First-principles data

1. body-centered tetragonal gallium: DFT (LDA) density of states within about 0.4 eV of the Fermi level 0.384 states/eV per atom
2. MnTaGe in P-62m, hexagonal, W atom occupying a Ta lattice site, 1 out of 9: DFT (r2SCAN) density of states within about 0.4 eV of the Fermi level 0.721 states/eV per atom, spin polarisation near the Fermi level -19.24 %, net spin moment of the cell 25.29 μB, largest spin moment on one atom 3.107 μB
3. MoTiCN in P-3m1, trigonal: hybrid DFT (HSE06) density of states within about 0.4 eV of the Fermi level 0.371 states/eV per atom
4. PdSeS in P3m1, trigonal, Cl atom occupying a S lattice site, 1 out of 9: rev-vdW-DF2 density of states within about 0.4 eV of the Fermi level 0.411 states/eV per atom